DFT results

L12 VNi3
functional: DFT-r2SCAN
shear modulus G: 91 GPa
elastic modulus (E): 241 GPa